{"formula": "V₂Ru₄ZnSi", "sg": "P4/nmm", "case": "superlattice period 2 + 2", "xc": "DFT-PBEsol", "ΔHf [eV/atom]": -0.47}
{"formula": "Ti₂Rh", "sg": "I4/mmm", "xc": "PET-MAD-S 1.6 (machine-learned potential)", "ΔHf [eV/atom]": -0.69}
{"formula": "Y₂CS", "sg": "R3m", "xc": "hybrid DFT (HSE06)", "ΔHf [eV/atom]": -1.41}
{"formula": "Cs₂Al₂BiAsH₂", "sg": "P3m1", "case": "superlattice period 1 + 1", "xc": "PET-MAD-S 1.6 (machine-learned potential)", "ΔHf [eV/atom]": -0.44}
{"formula": "TiTaRuCo₃", "sg": "R3m", "xc": "RPA@r2SCAN", "ΔHf [eV/atom]": -0.18}
{"formula": "Mg₂CoZn₃", "sg": "R3̄m", "xc": "hybrid DFT (HSE06)", "remark": "doubtful: it includes the strain energy of another functional's geometry", "ΔHf [eV/atom]": 0.00}
{"formula": "Fe3AlSi2", "sg": "P4/mmm", "xc": "RPA@r2SCAN", "ΔHf [eV/atom]": -0.32}
{"formula": "LaYTa2O8", "sg": "P2/c", "case": "2 + 2 superlattice", "xc": "DFT (r2SCAN)", "ΔHf [eV/atom]": -3.57}